{"formula": "baddeleyite-type hafnium(IV) oxide", "case": "W_Hf-Va_O associate, charge 0, spin 1, on the O site with 4 Hf at a mean 2.20 Å, about C1 symmetry, nucleus: Hf with 6 O at 2.06 to 2.19 Å, 3.32 Å from the atom with the most spin", "xc": "HSE", "remark": "hardly checked against measurements for such a metal; the isotropic part lacks core polarization", "hafnium-177 hyperfine interaction tensor eigenvalue closest to zero [MHz]": -15.3, "principal component of A(¹⁷⁷Hf) with the second-largest magnitude [MHz]": -15.6, "principal component of A(¹⁷⁷Hf) with the largest absolute value [MHz]": -18.3}